* Zn3MnSe4 (space group P-43m): r²SCAN + SOC orbital moment μL of Mn for spins parallel to the a axis 0.012 μ_B, Mn orbital magnetic moment (spin quantization axis along b) 0.012 μ_B
* BaGaGeH (space group P3m1), T/K = 600: r2SCAN anharmonic phonon linewidth as a percentage of phonon frequency (weighted by heat capacity) 3.5
* amorphous ZrO2, interstitial Pt, mean over sites: HSE06 (remark: this method failed its lab check; a learned potential made the glass) (3+/2+) thermodynamic transition level above the valence band edge 1.03 eV, (3+/2+) thermodynamic transition level below the conduction band edge 4.18 eV, (2+/1+) thermodynamic transition level above the valence band edge 3.33 eV, (2+/1+) thermodynamic transition level below the conduction band edge 1.87 eV, (1+/0) thermodynamic transition level above the valence band edge 2.36 eV, (1+/0) thermodynamic transition level below the conduction band edge 2.85 eV
* Ca₆HfO₈ (space group Fm3̄m), interstitial oxygen, optimal growth conditions for forming the defect: r²SCAN with HSE06 band edges formation energy (charge 0, Fermi level at VBM) 2.06 eV
* CsPbVBr₆ (space group C2): r²SCAN + SOC MAE density 0.0052 MJ/m³, magnetic anisotropy ΔE 0.011 meV per magnetic atom
* CrOF (space group P21/c): r²SCAN + SOC mL(Cr) with the spin axis along [1 0 0.26] -0.024 μ_B
* Mn6NiPdN2 (space group P4/mmm): r²SCAN + SOC MAE density -0.068 MJ/m³, magnetic anisotropy ΔE -0.0086 meV per magnetic atom
* Cu2NiTaO6 (space group P1): r2SCAN Curie-Weiss temperature θCW -10 K